Computed values

Compound	Space group	Method	Result
monoclinic C4H13Na5O16P2	#15	r2SCAN+rVV10	elastic stiffness C11 67.7 GPa; elastic stiffness C12 17.7 GPa; elastic stiffness C13 23.6 GPa; elastic stiffness C22 86.7 GPa; elastic stiffness C23 25.6 GPa; elastic stiffness C33 65.9 GPa
orthorhombic HfGa	#63	r2SCAN meta-GGA	elastic stiffness C44 63.7 GPa; elastic stiffness C55 146 GPa; elastic stiffness C66 75.0 GPa